* amorphous InGaZnO4 cooled from the melt at 270 K/ps, In atom (bonded to 6 O; 2.89 Å from the defect) at interstitial H (charge +1; as a hydroxyl; nearest metals Ga at 2.5 Å, Ga at 2.6 Å, Ga at 2.7 Å, In at 2.8 Å and Zn at 2.8 Å): HSE06 on r2SCAN geometries (remark: such values missed their lab check, which had only other elements; a learned potential made the glass) ¹¹⁵In quadrupolar coupling constant C_Q -289 MHz